crystal  system  functional  remark  quadrupole coupling constant C_Q of ¹¹⁵In [MHz]
In-Ga-Zn oxide (amorphous, 2:2:1 metal atomic ratio)  In atom (bonded to 6 O at 2.10 to 2.33 Å), melt-quench model no. 3, without defects  HSE06 on r2SCAN geometries  such values missed their lab check, which had only other elements; a learned potential made the glass  -158